DFT results

formula & symmetry & system & method & remark & average electron effective mass [m_e] \\
\hline
GaIn$_{2}$Sb$_{3}$S$_{9}$ & - & nanosheet & DFT-LDA & - & 0.18 \\
SnTiPb$_{2}$O$_{6}$ & Pmm2 & +0.75% (001) biaxial strain & DFT-LDA & - & 0.66 \\
LiNaSe & F-43m & - & DFT-LDA & - & 0.25 \\
VHfO$_{4}$ & Cm & - & PBEsol+U & doubtful & 4.46 \\
GaAlWO6 & P-421m & - & DFT-LDA & - & 0.70 \\
W$_{2}$SSe$_{3}$ & C2/m & strained +1.5% in shear between [010] and [100] & rev-vdW-DF2 & doubtful & 0.50 \\
InGaAl4As6 & C222 & +1.2% biaxial strain in the (001) plane & r²SCAN & - & 0.11 \\
lead titanate & Pm-3m & constrained to the PbSnO$_{3}$ lattice & rev-vdW-DF2 & doubtful & 0.73 \\
Mg$_{4}$As$_{2}$O$_{9}$ & P-3 & P-3 configuration, 67% heteroatomic pairs & GGA-PBE & - & 0.36 \\
thortveitite-type zinc pyrophosphate & - & - & GGA-PBEsol & - & 0.41 \\
In$_{2}$SeS & - & nanosheet, +3% in-plane biaxial strain & GGA-PBE & - & 0.20 \\
AlY$_{2}$ScO$_{6}$ & R3 & - & GGA-PBE & doubtful & 1.76 \\